First-principles data

tetragonal SrSbSe₂F (space group P4/nmm, no. 129), +2.4% isotropic strain within the (001) plane; SevenNet-l3i5+D3(BJ) (machine-learned potential); energy relative to the unstrained structure 9.256 meV atom⁻¹; half-trace of the in-plane stress tensor (compression negative) 2.508 GPa
tetragonal RuNiAl₂ (space group P4/mmm, no. 123), +0.8% axial strain in the [001] direction; PET-OMat-S (machine-learned potential); energy relative to the unstrained structure 0.611 meV atom⁻¹; uniaxial tensile stress (negative in compression) 1.809 GPa
monoclinic HfTiRu₂O₈ (space group P2/m, no. 10), +2.4% axial strain in the [100] direction; DFT (PBEsol); energy relative to the unstrained structure 2.242 meV atom⁻¹; uniaxial tensile stress (negative in compression) 2.985 GPa
14H-SiC (space group P3m1), +0.75% biaxial strain in the (10-10) plane; DFT (PBE); energy relative to the unstrained structure 1.899 meV atom⁻¹; half-trace of the in-plane stress tensor (compression negative) 3.905 GPa
honeycomb Na₂IrO₃, +2.25% axial strain in the [100] direction; SevenNet-l3i5 (machine-learned potential); energy relative to the unstrained structure 2.388 meV atom⁻¹; uniaxial tensile stress (negative in compression) 2.950 GPa
monoclinic InAlAsSb (space group Pm, no. 6), +1.5% axial strain in the [100] direction; PET-MAD-S 1.6 (machine-learned potential); energy relative to the unstrained structure 1.329 meV atom⁻¹; uniaxial tensile stress (negative in compression) 1.007 GPa
rhombohedral CrF₃ (space group R3̄c, no. 167), +1.2% isotropic strain within the (0001) plane; SevenNet-l3i5 (machine-learned potential); energy relative to the unstrained structure 0.404 meV atom⁻¹; half-trace of the in-plane stress tensor (compression negative) 0.432 GPa
hexagonal RhCo₂ (space group P6̄m2, no. 187), +2% axial strain in the [0001] direction; DFT (PBE) (remark: doubtful); energy relative to the unstrained structure 4.857 meV atom⁻¹
monoclinic Ni₃Sn₄ (space group C2/m, no. 12), -3% isotropic strain within the (100) plane; PET-OMat-S (machine-learned potential); energy relative to the unstrained structure 16.57 meV atom⁻¹; half-trace of the in-plane stress tensor (compression negative) -5.040 GPa
MgSnGe2Sb4 (space group Cm), +1.5% uniaxial strain along [010]; DFT-LDA (remark: doubtful); energy relative to the unstrained structure 1.915 meV atom⁻¹
orthorhombic TiCoSi (space group Pnma, no. 62), uniaxially strained by +3% along [010], zero transverse strain; PET-MAD-S 1.6 (machine-learned potential); energy relative to the unstrained structure 8.462 meV atom⁻¹; uniaxial tensile stress (negative in compression) 7.006 GPa
monoclinic ordered Ge₂.₅Si₀.₅N₄ (space group Pm, no. 6), -1% isotropic strain within the (100) plane; PET-OMAD-S (machine-learned potential); energy relative to the unstrained structure 2.625 meV atom⁻¹; half-trace of the in-plane stress tensor (compression negative) -3.509 GPa
cubic ordered Al₀.₇₅In₀.₂₅As (space group P4̄3m, no. 215), +0.5% axial strain in the [110] direction; MACE-MPA-0+D3(BJ) (machine-learned potential); energy relative to the unstrained structure 0.156 meV atom⁻¹; uniaxial tensile stress (negative in compression) 0.417 GPa
rhombohedral ordered Ge₀.₃Si₀.₇ (space group R3m, no. 160), +1.6% isotropic strain within the (010) plane; DFT (PBEsol); energy relative to the unstrained structure 6.270 meV atom⁻¹; half-trace of the in-plane stress tensor (compression negative) 2.968 GPa
trigonal ordered Ga₀.₅Al₀.₅N (space group P3m1, no. 156), -2% isotropic strain within the (0001) plane; DFT (PBE) (remark: doubtful: it includes the strain energy of another functional's geometry); energy relative to the unstrained structure 21.79 meV atom⁻¹
SnSiC2 (space group R3m), +1.6% biaxial strain in the (0001) plane; PET-OMAD-S (machine-learned potential); energy relative to the unstrained structure 7.439 meV atom⁻¹; half-trace of the in-plane stress tensor (compression negative) 5.524 GPa
hexagonal Ge₂Sb₂Te₅ (space group P3̄m1, no. 164), -1% axial strain in the [112̄0] direction; rev-vdW-DF2; energy relative to the unstrained structure 0.616 meV atom⁻¹; uniaxial tensile stress (negative in compression) -0.653 GPa
BaPt2S3 (space group P41212), -1.6% biaxial strain in the (001) plane; PET-OMAD-S (machine-learned potential); energy relative to the unstrained structure 3.271 meV atom⁻¹; half-trace of the in-plane stress tensor (compression negative) -1.399 GPa
bromellite (BeO), [0001], [112̄0] shear strain component = +1.12%; PET-OMat-S (machine-learned potential); energy relative to the unstrained structure 0.348 meV atom⁻¹; shearing stress 1.393 GPa
orthorhombic ordered Ge₀.₈Si₀.₂ (space group Imma, no. 74), -3% biaxial (010) strain at constant perpendicular cell length; DFT (PBEsol); energy relative to the unstrained structure 24.78 meV atom⁻¹; half-trace of the in-plane stress tensor (compression negative) -6.337 GPa
tetragonal ZrNbO₄ (space group P4̄m2, no. 115), -0.75% isotropic strain within the (001) plane; PET-MAD-S 1.6 (machine-learned potential); energy relative to the unstrained structure 2.182 meV atom⁻¹; half-trace of the in-plane stress tensor (compression negative) -4.320 GPa
ferroelectric orthorhombic ZrO₂, -3% biaxial (001) strain at constant perpendicular cell length; DFT (PBEsol); energy relative to the unstrained structure 37.33 meV atom⁻¹; half-trace of the in-plane stress tensor (compression negative) -18.44 GPa
rhombohedral GaAl₄PAs₄ (space group R3m, no. 160), -2% isotropic strain within the (0001) plane; r2SCAN meta-GGA; energy relative to the unstrained structure 10.30 meV atom⁻¹; half-trace of the in-plane stress tensor (compression negative) -3.810 GPa
trigonal Sn₄CuAu₃ (space group P3̄m1, no. 164), +2% biaxial (0001) strain at constant perpendicular cell length; PET-OMat-S (machine-learned potential); energy relative to the unstrained structure 8.570 meV atom⁻¹; half-trace of the in-plane stress tensor (compression negative) 2.867 GPa